Computed values

When N_O in monoclinic zirconium dioxide (charge +2, spin 1/2, on the O site with 3 Zr at a mean 2.09 Å, about C1 symmetry, nucleus: Zr with 7 O at 2.03 to 2.29 Å, 3.12 Å from the atom with the most spin) is calculated with r2SCAN on HSE06 geometries, the quadrupole interaction constant eQV_zz/h for zirconium-91 is -33.6 MHz and the spin density integrated over the atom's Voronoi cell is 0.012 electrons. When the reaction Hhfac → hfac* + H* (by O-H scission, opening one of the surface's Si-N bonds; Hhfac = hexafluoroacetylacetone (enol)) on amorphous Si3N4 with 4.3 NH2 and 4.3 NH per nm² (1.16 nm² cell) is calculated with optB88-vdW//r2SCAN+rVV10 (remark: r2SCAN+rVV10 missed its lab check on barriers; its edge-sharing tetrahedra may be unusually reactive; one patch of a glass that a learned potential made; the slab has a lower form), the E_a from the adsorbed state is 0.14 eV, the saddle-point energy relative to the isolated reactants is -0.83 eV and the largest local barrier along the path, from an on-path minimum is 0.43 eV. We ran PBE0-D3(BJ) on r2SCAN+rVV10 geometries on the reaction Si-O + H2O → Si-OH + H-O of one molecule with one Si-O bond in densified glassy SiO2 (single 1.62 Å bond picked for low TS energy, attacked Si 4-fold coordinated by O, leaving O 2-fold coordinated by Si, bond angle at that O 138°) (remark: not checked against measurements; the glass is a bond-switching model) and found that its energy of the unreacted molecule adjacent to the bond vs. the isolated molecule and guest-free glass is -0.44 eV. We ran LAK on Ge1 Hf1 Ir1 (space group Pnma) (r2SCAN-relaxed structure, b < a < c) and found that its ρ₀λ product along a (constant mean free path approximation) is 23.2 ×10⁻¹⁶ Ω m², its (ρ₀λ)_b, constant mean free path is 20.3 ×10⁻¹⁶ Ω m², its ρ₀λ product along c (constant mean free path approximation) is 15.5 ×10⁻¹⁶ Ω m² and its resistivity-mean free path product ρλ in the constant-λ approximation (from the orientationally averaged conductivity) is 19.2 ×10⁻¹⁶ Ω m². We ran RPBE//rev-vdW-DF2 on (CH3)3CNH2* → CH3C(CH2)(CH3)NH2* + H* on Rh(111) (remark: not checked against measurements) and found that its energy of reaction with all species adsorbed separately is 0.28 eV. When the band of the umbrella of CH3 bonded to N (mixed with the antisymmetric deformation of CH3 bonded to N; 2 modes per cell) at the reacting site before the step NMe2* + H* → HNMe2 (earlier: HNMe2 dissociates at a bond to H) on bare Ru(0001) (1.0 nm² cell) is calculated with r2SCAN+rVV10 (remark: such values missed their lab check in r2SCAN+rVV10), the intensity-weighted band centre (harmonic) is 1444 cm-1 and the harmonic freq. (deuterated, H → D) is 1058 cm-1. We ran DFT-HSE06 on a H_i-B_Si pair in 4H-silicon carbide (ground-state configuration in each charge state) (remark: not checked against measurements) and found that its lowest diagonal component of the elastic dipole tensor in its principal axes, for charge state -1 and a Fermi level at the valence band edge (positive if it swells the crystal) is -8.9 eV, its middle of the three eigenvalues of the elastic dipole P, charge state q = -1, Fermi level pinned at the VBM, P > 0 for expansion is -8.9 eV and its most positive principal value of the elastic dipole tensor for charge state -1, Fermi level pinned at the VBM (positive for an expansive defect) is 15.5 eV. We ran DFT-PBEsol on Cu_3 on NH-terminated TiN(111), NH filling every site of the next N layer (adsorption only, no surface reaction) (remark: the same calculation in r2SCAN+rVV10 missed its lab check; a lower flat form between the capping groups may have been missed; an idealized termination) and found that its energy of the heaped or upright form less the flat-lying form is -2.16 eV.